At the HISS+SOC level, the (010) surface of La2OS2 in Cmc21 (22.9 Å film) shows a conduction band minimum below the vacuum level of 2.37 eV.
At the DFT-LDA level, a silicon dopant on an aluminum site (Si_Al) (next to 2 Al, 4 B and 8 Fe) in iron aluminum boride (Fe4Al3B2) in P4/mmm, no. 123 (1 in 12) shows a substitution energy E_sub of 0.00 eV.